When (101)-twinned MnP-type NiSi with Ni replaced by Mo at the twin boundary (0.99 solute atoms per nm²) is calculated with r2SCAN meta-GGA (remark: a lower structure may exist; the functionals differ on the solute's moment), the μ(Mo solute) is 0.40 Bohr magnetons.